Computed values

r²SCAN predicts that TaO₂ in Fm-3m has a density of 11.53 g/cm³, a mean distance to the nearest neighbour of 2.151 Å, a lattice constant a of 4.968 Å and a shortest distance from Ta to another atom of 2.151 Å. In the lab, TaO2 (phase not stated) shows a density of 10 g/cm³ (tetragonal).

PBEsol gives ilmenite-type CaSnO₃ (strained +2.25% in shear between [0001] and [1-100]) an energy relative to the unstrained cell of 1.199 meV/atom and a shear stress of 1.255 GPa.

PET-OMAD-S (machine-learned potential) predicts that Al₅As₄Bi in I-4 has a shear modulus (Hill average) of 32.74 GPa, a Young's modulus (Hill average) of 83.25 GPa, an elastic constant C11 of 97.15 GPa, an elastic constant C12 of 38.14 GPa, an elastic constant C13 of 46.24 GPa and an elastic constant C33 of 90.24 GPa.

PET-OMAD-S (machine-learned potential) predicts that Hg₅S₃Se₂ in Cm (uniaxial ε_[010] = +2.4%, ε⊥ = 0) has an energy relative to the unstrained cell of 3.790 meV/atom and a uniaxial stress, positive in tension of 1.879 GPa.